DFT results

Compound	Space group	System	Functional	Remark	Result
MgIn<sub>2</sub>Se<sub>2</sub>Te<sub>2</sub>	C2, #5	-	SevenNet-0 (machine-learned potential)	-	G<sub>VRH</sub> 10.72 GPa; Hill Young's modulus E<sub>H</sub> 27.86 GPa; ν<sub>VRH</sub> 0.299; v<sub>L</sub> (polycrystal) 2.795 km/s; polycrystalline shear wave velocity 1.496 km/s; Debye temperature derived from elastic moduli 155.0 K
ordered Mg<sub>0.5</sub>Zn<sub>0.25</sub>Hg<sub>0.25</sub>S<sub>0.25</sub>Se<sub>0.75</sub>	Pm, #6	at p = 4 GPa	PET-OMAD-S+D3(BJ) (machine-learned potential)	-	mean atomic volume 23 Å3/atom
W2Ni6SiGe3	I4mm	-	GGA-PBEsol	-	formation energy per atom -0.1 eV/atom
LaCuTiO4	P4/nmm	at 9 GPa	r²SCAN	-	lattice parameter along the a axis 3.713 Å; unit-cell parameter c 12.00 Å; calculated density 6.310 g/cc; average nearest-neighbor distance 1.972 Å; average Cu-site bond length (first coordination sphere) 1.868 Å
Co<sub>4</sub>PdFe	Pmm2, #25	-	PBEsol+DMFT	-	largest lasting magnetic moment of any d shell in the paramagnetic regime 2.290 Bohr magnetons; instantaneous d-shell moment (maximum over sites) 2.632 Bohr magnetons
ordered MgYRh<sub>2</sub>Sn<sub>0.5</sub>Si<sub>1.5</sub>	C2/m, #12	P-1 site ordering, fraction of unlike pairs = 46%	GGA-PBEsol	-	density of states within about 0.4 eV of the Fermi energy 0.457 states/eV per atom; energy relative to the ordered Cm structure -7.307 meV per atom
Sr2Mn4Si3Ge	Amm2	-	GGA-PBEsol	-	maximum first-shell Si–neighbour separation r<sub>max</sub> 2.356 Å
Cs<sub>2</sub>TeO<sub>2</sub>F<sub>4</sub>	I4/mmm, #139	-	GGA-PBEsol	without LO-TO splitting	ω<sub>max</sub>(Γ) 822 1/cm